{"compound": "Zn₄MgTe₅", "space_group": "I4̄m2", "method": "MACE-MPA-0 (machine-learned potential)", "compression modulus [GPa]": 44}